First-principles data

When Ge substituting for Ti in MoSi2-type Ti2Pd in I4/mmm (1 in 18) is calculated with DFT-PBEsol, the density of electronic states g(E) within roughly 0.4 eV on either side of the Fermi level is 0.802 states/eV per atom.

When the (110) surface of Ga2SiSe in I-42d (4.0 Å film) is calculated with DFT-PBEsol, the electron affinity χ is 3.98 eV.

When a (010)-oriented NiRhY3 surface in P21/m, monoclinic (5.9 Å film) is calculated with DFT (r2SCAN), the density of electronic states g(E) within roughly 0.2 eV on either side of the Fermi level is 0.680 states/eV per atom.

When Au4RbCs3O4 in Imm2, orthorhombic is calculated with DFT-PBEsol (remark: doubtful), the εs is 7.9.

We ran HSE12s on a neutral native Se interstitial in Pd2AsSe in P21/c, monoclinic (32-atom cell) and found that its density of electronic states g(E) within roughly 0.4 eV on either side of the Fermi level is 0.349 states/eV per atom.

We ran hybrid DFT (HSE06) on a (001)-oriented surface of BaTeO4 (barium tellurate) in P21/c, monoclinic (13.5 Å film) and found that its surface energy is 0.48 J/m^2.

We ran DFT (r2SCAN) on Au2Ag8In in C2/m and found that its volume per atom is 17.7 A^3/atom.

When Pd8Cd7AuBi2 in C2 is calculated with DFT (r2SCAN), the calculated Eg is 0.00 eV.